Simulation summary

| Crystal | Case | Functional | Remark | Interfacial Sc–W contact density (Sc in the film, W in the electrode) [per nm²] | min. contact length (film Sc to electrode W) [Å] | Average Sc–W contact length (Sc in the film, W in the electrode) [Å] | Interfacial Al–W contact density (Al in the film, W in the electrode) [per nm²] | min. contact length (film Al to electrode W) [Å] | Average Al–W contact length (Al in the film, W in the electrode) [Å] |
|---|---|---|---|---|---|---|---|---|---|
| a shorted capacitor of wurtzite Al0.67Sc0.33N (0001) between Ti-ended TiN(111) electrodes | 8 cation planes thick, ordered alloy with zigzag chains of the rarer cation, rock-salt TiN strained to fit the film, abrupt single-domain model, with W in place of the metal of the electrode's first plane at its top interface, polarized toward the top interface, at the interface that the polarization points toward | r2SCAN+rVV10 | not checked against measurements; the electrode is strained by up to 5.6%; an electrode reconstructed | 25.3 | 2.76 | 3.69 | 21.7 | 2.98 | 3.03 |